DFT results

zinc silicon nitride (ZnSiN2) (I-42d), lithium substituting for zinc, substituted fraction x = 1/8; r2SCAN+D3(BJ)-ATM; total magnetization of the cell 1 μB; max. atomic spin moment m_s 0.127 μB
2H-YCuO2 (P63/mmc), Ir substituting for Cu, 25% Ir; r2SCAN+rVV10 (remark: doubtful: the moment doesn't fit the electron count, so bands are partly filled on this k-mesh); total magnetization of the cell 1.156 μB; max. atomic spin moment m_s 0.980 μB
In3Al3B2N8 (Cmm2), neutral vacancy on the nitrogen sublattice (site 4 of 4), 32 atoms per supercell; r²SCAN; total magnetization of the cell 1 μB; max. atomic spin moment m_s 0.109 μB
MgAl4O7 (C2/c), neutral vacancy on the aluminum sublattice (site 1 of 2), 48 atoms per supercell; r²SCAN; total magnetization of the cell 3 μB; max. atomic spin moment m_s 0.731 μB
NbCoSi (F-43m), nickel substituting for cobalt, substituted fraction x = 1/16; r2SCAN+rVV10 (remark: doubtful: the moment doesn't fit the electron count, so bands are partly filled on this k-mesh); total magnetization of the cell 0.555 μB; max. atomic spin moment m_s 0.063 μB
Zn4In4PO9 (Cm), dopants on mutually distant sites; r²SCAN; total magnetization of the cell 2 μB; max. atomic spin moment m_s 0.403 μB
cubic perovskite potassium tantalum oxide, lithium substituting for tantalum, substituted fraction x = 1/8; WC; total magnetization of the cell 3.993 μB; max. atomic spin moment m_s 0.391 μB
BeZnTe2 (P-4m2), neutral Be vacancy, 32-atom cell; GGA-PBEsol (remark: doubtful: the moment doesn't fit the electron count, so bands are partly filled on this k-mesh); total magnetization of the cell 0.610 μB; max. atomic spin moment m_s 0.038 μB
In2Al3P5 (C2), germanium substituting for indium, substituted fraction x = 1/6; optB88-vdW; total magnetization of the cell 0.973 μB; max. atomic spin moment m_s 0.138 μB
potassium monouranate (K2UO4) (Cmmm), niobium substituting for uranium, doped with 25% niobium; GGA-PBEsol; total magnetization of the cell 1 μB; max. atomic spin moment m_s 0.159 μB
TaP (I41md), Mn substituting for Ta, 10% Mn; GGA-PBEsol (remark: doubtful: the moment doesn't fit the electron count, so bands are partly filled on this k-mesh); total magnetization of the cell 1.371 μB; max. atomic spin moment m_s 1.508 μB
TlTaF6 (R-3m), neutral fluorine self-interstitial, 24 atoms per supercell; r²SCAN; total magnetization of the cell 1 μB; max. atomic spin moment m_s 0.495 μB
CrHfCN (P4/mmm), phosphorus substituting for carbon, substituted fraction x = 1/8; HSE; total magnetization of the cell 0.001 μB; max. atomic spin moment m_s 2.853 μB
GaAlNSb (Cc), neutral vacancy on the antimony sublattice, 40 atoms per supercell; DFT-LDA (remark: doubtful); total magnetization of the cell 0.002 μB; max. atomic spin moment m_s 0.000 μB
ZrMo3S5Te3 (P3m1), neutral S interstitial, 36-atom cell; r²SCAN (remark: doubtful); total magnetization of the cell 1.938 μB
calcium metavanadate (CaV2O6) (C2/m), chromium substituting for vanadium, substituted fraction x = 1/6; PBEsol+U; total magnetization of the cell 1 μB; max. atomic spin moment m_s 1.089 μB